Simulation summary

At the LAK level, Au4TeSeS6 (P1) (remark: doubtful: it includes the strain energy of another functional's geometry) shows a ΔEf of -0.04 eV atom⁻¹.
At the rSCAN level, Ag2PbSSe2 (Cmc21) (remark: doubtful: it includes the strain energy of another functional's geometry) shows a ΔEf of -0.17 eV atom⁻¹.